Calculated properties

According to PET-OMat-S (machine-learned potential), MnCrAlB₂ (C2/m, No. 12) has a polycrystalline shear wave velocity of 4.984 km s⁻¹ and a Debye characteristic temperature from elastic data of 783.1 K.

According to vdW-DF3-opt2, wurtzite InAs (P63mc) (+2% uniaxial strain along [11-20]) has a strain energy per atom of 2.108 meV atom⁻¹ and an applied uniaxial stress (σ > 0 for tension) of 1.243 GPa.

At the rVV10 level, Hf₂PtSSe₅ (P3m1, No. 156) (4 GPa) shows an electronic density of states near the Fermi level (within about 0.2 eV) of 0.108 states/eV per atom.

According to r2SCAN+rVV10, TaNbB4 (Pmma) (2 + 2 superlattice) has an electronic density of states near the Fermi level (within about 0.4 eV) of 0.307 states/eV per atom.

At the HSE level, InAl₄Sb₃As₂ (I-4m2, No. 119) shows a mean atomic volume of 27.8 Å^3/atom.

At the OFR2 level, Y₃As₂Bi (P-3m1, No. 164) (+1.6% biaxial strain parallel to (0001)) shows a mean atomic volume of 26.4 Å^3/atom.

At the rSCAN level, Ru₂AuAl₃ (P4/mmm, No. 123) (with the lattice vectors of Ru₂CuAl₃) shows an electronic density of states near the Fermi level (within about 0.2 eV) of 0.207 states/eV per atom.

At the SCAN+rVV10 level, Nb₂Ti₃Ir (R-3m, No. 166) shows an E_form of -0.44 eV/atom.

At the GGA-PBEsol level, Sc₃PtGa₃Si₂ (P-62m, No. 189) shows an elastic stiffness coefficient c33 of 203.0 GPa, an elastic stiffness coefficient c44 of 92.16 GPa, a ν_VRH of 0.276, a longitudinal sound speed in the polycrystalline material of 5.520 km s⁻¹, a polycrystalline shear wave velocity of 3.072 km s⁻¹ and a Debye characteristic temperature from elastic data of 399.3 K.

At the r²SCAN level, MoSn2 (I4/mcm) shows an intrinsic resistivity at 300 K of 24.2 μΩ cm.

At the HSE06+D3 level, methane (C2/c, No. 15) (4 GPa) shows a computed energy gap of 9.74 eV.

According to LDA, hexagonal GST147 (+2.4% uniaxial deformation along [1-100], cell otherwise fixed) (remark: without LO-TO splitting) has a highest phonon wavenumber at q = 0 (without LO–TO splitting) of 167 cm⁻¹.

At the PET-OMat-S (machine-learned potential) level, In₃Al₃P₅As (Cm, No. 8) shows a lowest q = 0 optical phonon frequency ν_opt (minus sign if imaginary) of 56.96 cm⁻¹.

According to HSE, TaVGe (Fmmm, No. 69) (remark: without LO-TO splitting) has a highest phonon wavenumber at q = 0 (without LO–TO splitting) of 313 cm⁻¹.

At the AM05 level, AgNi2Sn (P4/mmm) shows a mean atomic volume of 14.3 Å^3/atom.

At the HSE06+D3 level, CH₃Cl (Cmc2₁, No. 36) (1.5 GPa) shows a computed energy gap of 7.30 eV.

At the GGA-PBEsol level, TaW₅Ti₂ (I4/mmm, No. 139) shows a mean atomic volume of 15.8 Å^3/atom.

At the optPBE-vdW level, B₃PAsSb (Cm, No. 8) shows a computed energy gap of 0.77 eV.

At the MS0 level, TiWAl (I4mm, No. 107) shows an E_form of -0.13 eV/atom.

At the HSE level, In2Al4P3As3 (P3m1) (-1% biaxial strain in the (0001) plane) (remark: without LO-TO splitting) shows a highest phonon wavenumber at q = 0 (without LO–TO splitting) of 467 cm⁻¹.

According to BLYP, Cs₃InCl₆ (R-3, No. 148) has a mean atomic volume of 41.4 Å^3/atom.

At the SevenNet-0 (machine-learned potential) level, MnRuNiAl (F-43m, No. 216) shows a lowest q = 0 optical phonon frequency ν_opt (minus sign if imaginary) of 127.9 cm⁻¹.

At the HSE03 level, SrAu₂In₅ (C2/m, No. 12) shows a mean atomic volume of 25.1 Å^3/atom.

At the r²SCAN level, CdZrSeO₆ (P312, No. 149) shows an E_form of -1.71 eV/atom.